DFT results

non-crystalline In-Ga oxide of metal composition In:Ga = 1:5, Ga atom (bonded to 4 O at 1.80 to 1.88 Å) (the higher in coupling of 2 such), defect-free, quenched sample 4 by r2SCAN meta-GGA (remark: such values missed their lab check; a learned potential made the glass) => ⁷¹Ga NMR quadrupolar coupling parameter C_Q 25.0 MHz, EFG asymmetry parameter η 0.35
non-crystalline Ga-Zn oxide of metal composition Ga:Zn = 2:1, Ga atom (bonded to 4 O at 1.83 to 1.88 Å) (the higher in coupling of 2 such), defect-free, quenched sample 8 by r2SCAN meta-GGA (remark: such values missed their lab check; a learned potential made the glass) => ⁷¹Ga NMR quadrupolar coupling parameter C_Q 14.9 MHz, EFG asymmetry parameter η 0.56
non-crystalline Ga-Zn oxide of metal composition Ga:Zn = 5:1, Ga atom (bonded to 4 O; 3.89 Å from the defect) at an O vacancy holding one H (charge +1; as H on metal; the missing O was bonded to 3 Ga; nearest metals Ga at 1.7 Å, Ga at 2.7 Å, Ga at 2.8 Å, Ga at 3.1 Å and Ga at 3.4 Å) by r2SCAN meta-GGA (remark: such values missed their lab check; a learned potential made the glass) => ⁷¹Ga NMR quadrupolar coupling parameter C_Q -17.5 MHz, EFG asymmetry parameter η 0.16
amorphous Ga2O3, Ga atom (neighbours O at 1.81, 1.84, 1.85 and 1.87 Å; nearest metal Ga at 3.02 Å; 3.94 Å from the defect) at an O vacancy (charge +2; the missing O was bonded to 3 Ga; nearest metals Ga at 2.4 Å, Ga at 2.5 Å, Ga at 2.7 Å, Ga at 3.1 Å and Ga at 3.7 Å) by r2SCAN meta-GGA (remark: such values missed their lab check; a learned potential made the glass; includes a lasting rearrangement of the glass) => ⁷¹Ga NMR quadrupolar coupling parameter C_Q 10.2 MHz, EFG asymmetry parameter η 0.86